First-principles data

compound, case, theory, remark, log10 of the Eyring rate constant per bond (s⁻¹) at 80 °C and 1 M etchant
cleavage of the Si-Si linkage in the Si cluster model SiF3-SiF3 by aqueous F⁻, "3 further explicit waters, etchant at 1 mol/L, associative path", ωB97M-V/C-PCM//B3LYP-D4, this method missed its lab check; the change with temperature is unreliable, 5.9
cleavage of the Si–Si bond in the Si cluster model SiH2(SiH3)-SiH3 by aqueous OH⁻, "2 further explicit waters, etchant at 1 mol/L, associative path", PBE0-D3(BJ)/SMD//B3LYP-D4, this method missed its lab check; the change with temperature is unreliable, 5.4